[MACE-MPA-0 (machine-learned potential)] Hf3ZrNb4N8 (P-6m2), neutral N vacancy (next to 3 Hf and 3 Nb), 32-atom cell, from the pure elements: defect formation energy = 2.3 eV
[DFT (PBEsol)] orthorhombic ZrNiGe2 (zirconium nickel germanide) (Pmn2_1, orthorhombic), (100) surface, 3.9 Å thick layer: D(E) averaged from about 0.2 eV below to about 0.2 eV above E_F = 0.638 states/eV per atom
[DFT (PBE)] C15 SrPd2, Ag at the Pd position, 1 of 16 replaced (remark: doubtful: it includes the strain energy of another functional's geometry): ΔE_sub = 0.5 eV
[DFT (PBEsol)] hexagonal NbWSe4 (niobium tungsten selenide) (P-6m2, hexagonal), Bi at the W position, 1 of 4 replaced: D(E) averaged from about 0.4 eV below to about 0.4 eV above E_F = 0.534 states/eV per atom